Simulation summary

r²SCAN+rVV10 gives bis(ethylcyclopentadienyl)ruthenium adsorbed on a full inhibitor layer of HCOOH (bound by HCOOH + OH* → CHO2* + H2O; 1.4 per nm²), less one molecule per cell, on methylated amorphous SiO$_2$ with 2.8 × 10¹⁴ Si-CH$_3$/cm² and 1.4 × 10¹⁴ OH/cm² (SiOCH model) (slab cell with a surface area of 1.45 nm²) (remark: not checked against measurements; one patch of a glass that a learned potential made; the slab may have a lower form) an E$_{ads}$ of the molecule (negative = bound) of -0.66 eV.